With r2SCAN, we obtain for HfO2 [P21/c] (baddeleyite structure, axes a < b < c, β = 100°, in compression along [001], other stresses relaxed) (remark: the structure may change to another form before the highest stress; past the first instability in r2SCAN) a distance between the Hf-O neighbours that the load stretches most (at 26% compressive strain) of 2.235 Å, a distance between the Hf-O neighbours that the load stretches most (at 27% compressive strain) of 2.254 Å, a distance between the Hf-O neighbours that the load stretches most (at 28% compressive strain) of 2.271 Å and a distance between the Hf-O neighbours that the load stretches most (at 30% compressive strain) of 2.303 Å.